Pd adatom on bare RuAl(110) / transition-state theory on rev-vdW-DF2 (remark: the same calculation in r2SCAN+rVV10 missed its lab check on barriers) / rate per path of hopping in the easiest direction (25 °C) 58000 s⁻¹ / rate per path of hopping in the easiest direction (100 °C) 1.9e+06 s⁻¹ / rate per path of hopping in the easiest direction (250 °C) 1.1e+08 s⁻¹ / rate per path of hopping in the easiest direction (400 °C) 9.8e+08 s⁻¹
TiAlN₂ in #141, indium diffusion by exchange with a vacancy, ordered-alloy cell, substitutional defect at N as a complex with a N monovacancy / r²SCAN (remark: not checked against measurements) / solute-vacancy binding energy (positive if they attract) 1.85 eV
free-standing ZrO₂ slab (parent phase: monoclinic P21/c, orientation: (001), cation layers: 2), H₂O uptake: 2 per 27 Å² per face / r2SCAN+rVV10 (remark: not checked against measurements; the bare film is only metastable; sensitive to the arrangement of H) / change in ionisation energy from the bare film (from the bulk band edge, mean of both faces) -0.84 eV
SiH₄ oxidative addition at Ir(Me-amd)(CO)₂ forming IrH(Me-amd)(SiH₃)(CO)₂ in the gas phase, Me-amd: N,N'-dimethylacetamidinate / ωB97M-V//ωB97X-D3(BJ) (remark: this method missed its lab check on transition metals' reaction enthalpies) / Gibbs energy of reaction at 100 °C and 1 bar -7.8 kJ/mol / Gibbs energy of reaction at 200 °C and 1 bar 6.7 kJ/mol / Gibbs energy of reaction at 300 °C and 1 bar 21.0 kJ/mol / Gibbs energy of reaction at 400 °C and 1 bar 35.1 kJ/mol
Co at the Σ5 CSL twist boundary on the (001) plane of fcc Cu, occupying Cu lattice sites, 3.13 solutes per nm² / LDA + Landauer transport (remark: the same calculation in r2SCAN missed its lab check on pure metals' clean boundaries; the functionals differ widely on the added resistance; what a magnetic solute adds depends strongly on the functional; may not be converged) / specific resistance of one spin channel alone (spin up) 0.354 fΩ m² / specific resistance of one spin channel alone (spin down) 1.45 fΩ m²
bixbyite In2O3 in Ia-3, Cd on In's site, on the In site with 6 O neighbours at a mean 2.19 Å, net spin 2 μB at charge +1 and 1 μB at charge 0 / DD-r2SCAN (remark: the same atoms are lower as another defect; the host itself traps this carrier about as well) / transition level above valence band (+1/0) 1.03 eV / transition level below conduction band (+1/0) 2.49 eV
hfac ligand loss from Rh(hfac)(CO)₂* to give Rh(CO)₂* and hfac* on Rh(111), hfac: hexafluoroacetylacetonate / harmonic transition-state theory on optB88-vdW//rev-vdW-DF2 (remark: the same calculation in rev-vdW-DF2 missed its lab check on barriers; a ligand is bound by another atom than usual) / log10 of the backward rate constant in s⁻¹ (300 °C, per site at unit coverages) 7.3
zinc blende ZnO with Co on 16.7% of the cation sites, stress-free, one quasi-random Zn40Co8O48 cell / r2SCAN+rVV10 (remark: an electronic state is unsure) / volume per cation site 23.37 Å³ / net spin moment of the cell (from a start with parallel spins) 24.2 μB
HfZrO4 in Pc, N on O's site next to N on O's site, polar orthorhombic phase, Hf and Zr in alternate (001) planes, charge +3, spin 1/2, on the O site with 2 Hf and 1 Zr at a mean 2.11 Å and the O site with 2 Hf and 2 Zr at a mean 2.19 Å, about C1 symmetry, nucleus: O with 2 Zr at 1.97 to 2.15 Å and 1 Hf at 2.09 Å, 3.07 Å from the atom with the most spin / DD-PBE0 on HSE06 geometries (remark: the sign means little, as η is near 1) / quadrupole coupling eQVzz/h of ¹⁷O 1.05 MHz
zinc blende ZnSe in #216, pair made of a vacancy on the zinc sublattice and a chlorine substitutional on selenium (V_Zn–Cl_Se), lowest-energy configuration for each charge state / HSE (remark: not checked against measurements) / lowest principal value of the elastic dipole (positive if it expands the crystal) (charge -1, Fermi level at the valence band top) -4.2 eV / middle principal value of the elastic dipole (positive if it expands the crystal) (charge -1, Fermi level at the valence band top) -4.2 eV / highest principal value of the elastic dipole (positive if it expands the crystal) (charge -1, Fermi level at the valence band top) -3.3 eV
ferroelectric orthorhombic hafnium oxide, pair made of a zirconium substitutional on hafnium and a tantalum substitutional on hafnium (Zr_Hf–Ta_Hf), charge 0, spin 1/2, about C1 symmetry, nucleus: Hf with 7 O at 2.04 to 2.26 Å, 3.38 Å from the atom with the most spin / PBEsol on HSE06 geometries (remark: hardly checked against measurements for such a metal; the electron may be partly the host's own; the isotropic part lacks core polarization) / isotropic ¹⁷⁷Hf hyperfine coupling a 13.8 MHz / axial ¹⁷⁷Hf hyperfine coupling b (A∥ = a + 2b) -0.49 MHz
gaseous InCl3, name: indium trichloride / binary-encounter-Bethe (BEB) theory on G0W0 levels//ωB97X-D3(BJ) (remark: not checked against measurements) / total electron-impact ionization cross section at 15 eV 1.81 Å² / total electron-impact ionization cross section at 20 eV 5.19 Å² / total electron-impact ionization cross section at 30 eV 9.44 Å² / total electron-impact ionization cross section at 50 eV 13.0 Å² / total electron-impact ionization cross section at 70 eV 13.6 Å² / total electron-impact ionization cross section at 100 eV 13.2 Å²
Si-Si bond cleavage in Si(SiH₃)F₂-SiH₃ (a cluster model of silicon) by OH⁻ in aqueous solution, explicit solvation by 6 further H2O, 1 mol dm⁻³ etchant, by an associative mechanism / LC-ωPBE-D3(BJ)/SMD//B3LYP-D4 (remark: this method missed its lab check; in ωB97M-V/SMD it lies below a neighboring minimum, so is no barrier from that side) / Gibbs energy of the first transition state relative to the separated reactants (Si-O forms and H transfer, 25 °C) 16.1 kJ/mol
tetragonal rutile tin dioxide, molybdenum substitutional on tin (Mo_Sn), charge +1, spin 1/2, about D2h symmetry, nucleus: O with 1 Mo at 1.95 Å and 2 Sn at 2.15 Å, 1.95 Å from the atom with the most spin, mean of 2 alike / DD-PBE0 on HSE06 geometries / isotropic ¹⁷O hyperfine coupling a 2.63 MHz / axial ¹⁷O hyperfine coupling b (A∥ = a + 2b) 1.48 MHz / quadrupole coupling eQVzz/h of ¹⁷O 3.79 MHz / net spin on the atom (in its Voronoi cell) -0.010 electrons
SiH3Cl adsorbed on Si-terminated NbSi2(10-12) precovered with 5.2 I per nm², 1.53 nm² cell / rev-vdW-DF2 / net Bader charge on the adsorbate -0.05 e / work function change on adsorption -0.04 eV / highest harmonic wavenumber of the adsorbate 2200 cm-1
MgAl2O4 spinel in Fd-3m, interstitial Ru, with the pure elements as reservoirs / HSE (remark: a lower state may be missing; a hybrid suits this metal reservoir poorly; not checked against measurements) / formation energy with Fermi level at valence band top (charge -1) 15.17 eV / formation energy with Fermi level at valence band top (charge -2) 21.72 eV
Si/Ti-terminated (131) surface of C54-structured TiSi₂ containing one Zn-on-Si point defect at a depth of 2.8 Å, axis convention a < b < c / r2SCAN+rVV10 on rescaled rev-vdW-DF2 geometries (remark: the same calculation in rev-vdW-DF2 missed its lab check on pure metals) / substitution energy (Zn taken from solid Zn, Si returned to solid Si) 1.05 eV / segregation energy (from the like site 4.6 Å deep, negative if this site is favored) -0.04 eV
hexagonal La2O3 in P-3m1, Y on La's site next to interstitial O, charge -1, spin 1/2, about Cs symmetry / HSE (remark: this charge is never the stable one) / net spin on all the La atoms -0.02 electrons / net spin on all the O atoms 1.01 electrons / net spin on all the Y atoms 0.00 electrons
rutile (titanium dioxide), magnesium substitutional on titanium (Mg_Ti), N↑ − N↓ equivalent to 1 μB at q = -1 and 0 μB at q = -2 / HSE (remark: one charge is never the lowest (negative U); depends on the cell's size; such barriers missed their lab check, and real ones can be far lower) / classical capture barrier from the configuration-coordinate curves (electron capture at charge -1) 0.58 eV
polar orthorhombic (Pca21) ZrO2 with La on 3.12% of the cation sites, Sc on 3.12% of the cation sites and compensating vacancies on 1.56% of the O sites, stress-free, one quasi-random Zr30LaScO63 cell, single domain, axis 1 the long one and 3 along the polarization as counted from fluorite / r²SCAN (remark: not checked against measurements) / elastic constant C11 338 GPa / elastic constant C22 361 GPa / elastic constant C33 364 GPa / elastic constant C23 118 GPa / elastic constant C13 101 GPa / elastic constant C12 129 GPa
Aurivillius-phase strontium bismuth tantalate in #36, sodium substitutional on strontium (Na_Sr) / r²SCAN / distance from the Na atom to its nearest neighbour, O (charge +1) 2.44 Å / displacement of the Na atom from the lattice site (charge +1) 0.17 Å / distance from the Na atom to its nearest neighbour, O (charge 0) 2.48 Å / displacement of the Na atom from the lattice site (charge 0) 0.19 Å
an O vacancy with added S near the interface of amorphous SiO2 on amorphous InGaZnO4, 6.4 Å into the amorphous InGaZnO4 from interface 1 / r²SCAN (remark: one site in one model; a nearby site is lower; a lower state of another sort isn't counted; a lower structure may be missing; not checked against measurements) / binding energy (positive if bound) relative to a free S atom (Fermi level at the CBM of amorphous InGaZnO4) 4.15 eV
amorphous SiO₂ with an amorphous HfO₂ overlayer, O atom (bonded to 1 O at 1.44 Å and 2 Hf at 2.14 Å; 2.5 Å from the defect's centre; 1.0 Å into the amorphous HfO2 from the interface) at interstitial O (charge 0; 0.7 Å into the amorphous SiO2 from the interface) in a stack / r2SCAN ΔSCF on HSE06 geometries (remark: atoms' shifts narrowly missed their lab check; one small model of the interface; includes a wider rearrangement of the stack; atoms move off their sites) / core-level O 1s binding-energy shift (relative to the same atom without the defect) 1.67 eV
(0001) surface of GaN, hydrogen-terminated away from the reaction site, reaction SiH3* + H* → SiH4(g) (recombinative desorption) at two neighbouring top atoms (Ga-SiH3 and Ga-H), 0.75 ML H coverage, 1.05 nm² surface cell / r2SCAN+rVV10 (remark: the saddle covers only a later part of the step; the surface rearranged as it relaxed) / Si-H distance at the transition state (a bond that the reaction forms) 1.54 Å / Ga-Si distance at the transition state (a bond that the reaction breaks) 3.14 Å / Ga-H distance at the transition state (a bond that the reaction breaks) 2.16 Å / lower bound on the transition state's imaginary frequency 231 cm-1